Computed values

* amorphous Al2O3 with 7.2 OH/nm², MoCl5 adsorbed on a full inhibitor layer of bis(dimethylamino)dimethylsilane (bound by SiMe2(NMe2)2 + H* → SiC4H12N* + C2H7N; 1.8 per nm²), less one molecule per cell,, A = 1.11 nm² per cell: transition-state theory on optB88-vdW//r²SCAN+rVV10 (remark: not checked against measurements; one patch of a glass that a learned potential made; the slab has a lower form; with estimated vibrations) Arrhenius activation energy of molecular desorption (400 °C) 1.75 eV, log10 of the rate constant of molecular desorption in s⁻¹ (250 °C) 1.0, log10 of the rate constant of molecular desorption in s⁻¹ (400 °C) 4.8, log10 of the rate constant of molecular desorption in s⁻¹ (550 °C) 7.2
* amorphous Si3N4 with 4.3 NH2 and 4.3 NH per nm², dichlorodimethylsilane adsorbed, 1.16 nm² cell: transition-state theory on HSE06-D3(BJ)//r²SCAN+rVV10 (remark: not checked against measurements; one patch of a glass that a learned potential made; the slab has a lower form) Arrhenius activation energy of molecular desorption (250 °C) 0.66 eV, log10 of the rate constant of molecular desorption in s⁻¹ (150 °C) 9.5, log10 of the rate constant of molecular desorption in s⁻¹ (250 °C) 11.0, log10 of the rate constant of molecular desorption in s⁻¹ (350 °C) 12.0, log10 of the rate constant of molecular desorption in s⁻¹ (450 °C) 12.7
* bare TiN(100), MoOCl4 adsorbed, 1.16 nm² cell: transition-state theory on r²SCAN+rVV10 (remark: not checked against measurements; the adsorbed molecule has a nearly broken bond) Arrhenius activation energy of molecular desorption (250 °C) 6.02 eV, log10 of the prefactor of molecular desorption in s⁻¹ (250 °C) 18.5, log10 of the rate constant of molecular desorption in s⁻¹ (150 °C) -53.1, log10 of the rate constant of molecular desorption in s⁻¹ (250 °C) -39.4, log10 of the rate constant of molecular desorption in s⁻¹ (350 °C) -30.1, log10 of the rate constant of molecular desorption in s⁻¹ (450 °C) -23.4
* methylated amorphous SiO2 with 2.8 Si-CH3/nm² and 1.4 OH/nm² (model of SiOCH), (2,4-dimethylpentadienyl)(ethylcyclopentadienyl)ruthenium adsorbed on a full inhibitor layer of bis(dimethylamino)dimethylsilane (bound by SiMe2(NMe2)2 + H* → SiC4H12N* + C2H7N; 0.7 per nm²), A = 1.45 nm² per cell: transition-state theory on HSE06-D3(BJ)//r²SCAN+rVV10 (remark: not checked against measurements; one patch of a glass that a learned potential made; the slab may have a lower form; with estimated vibrations) Arrhenius activation energy of molecular desorption (250 °C) 0.71 eV, log10 of the rate constant of molecular desorption in s⁻¹ (150 °C) 10.4, log10 of the rate constant of molecular desorption in s⁻¹ (250 °C) 12.0, log10 of the rate constant of molecular desorption in s⁻¹ (350 °C) 13.1
* bare copper(111), bis(ethylcyclopentadienyl)ruthenium adsorbed on a full inhibitor layer of 3-hexyne (bound by hexyne → C6H9* + ½ H2; 2.7 per nm²), less one molecule per cell,, A = 1.48 nm² per cell: transition-state theory on rev-vdW-DF2//r²SCAN+rVV10 (remark: not checked against measurements; with estimated vibrations) Arrhenius activation energy of molecular desorption (250 °C) 0.78 eV, log10 of the rate constant of molecular desorption in s⁻¹ (150 °C) 8.9, log10 of the rate constant of molecular desorption in s⁻¹ (250 °C) 10.7, log10 of the rate constant of molecular desorption in s⁻¹ (350 °C) 11.9
* bare tungsten(110), W(CO)6 adsorbed, A = 1.13 nm² per cell: transition-state theory on optB88-vdW//r²SCAN+rVV10 (remark: not checked against measurements; the adsorbed molecule has a nearly broken bond) Arrhenius activation energy of molecular desorption (250 °C) 4.46 eV, log10 of the rate constant of molecular desorption in s⁻¹ (150 °C) -33.3, log10 of the rate constant of molecular desorption in s⁻¹ (250 °C) -23.1, log10 of the rate constant of molecular desorption in s⁻¹ (350 °C) -16.2, log10 of the rate constant of molecular desorption in s⁻¹ (450 °C) -11.3
* bare ruthenium(0001), bis(ethylcyclopentadienyl)ruthenium adsorbed on a full inhibitor layer of aniline (bound by aniline → C6H6N* + ½ H2; 1.9 per nm²), A = 1.57 nm² per cell: transition-state theory on optB88-vdW//r²SCAN+rVV10 (remark: not checked against measurements; with estimated vibrations) Arrhenius activation energy of molecular desorption (250 °C) 1.04 eV, log10 of the rate constant of molecular desorption in s⁻¹ (150 °C) 5.8, log10 of the rate constant of molecular desorption in s⁻¹ (250 °C) 8.2, log10 of the rate constant of molecular desorption in s⁻¹ (350 °C) 9.8
* amorphous TiO2 with 4.1 OH/nm², tricarbonyl(trimethylenemethane)ruthenium adsorbed on a full inhibitor layer of acetic acid (bound by AcOH + OH* → C2H3O2* + H2O; 4.1 per nm²), A = 1.46 nm² per cell: transition-state theory on rev-vdW-DF2//r²SCAN+rVV10 (remark: not checked against measurements; one patch of a glass that a learned potential made; with estimated vibrations) Arrhenius activation energy of molecular desorption (250 °C) 0.57 eV, log10 of the rate constant of molecular desorption in s⁻¹ (150 °C) 10.8, log10 of the rate constant of molecular desorption in s⁻¹ (250 °C) 12.1, log10 of the rate constant of molecular desorption in s⁻¹ (350 °C) 12.9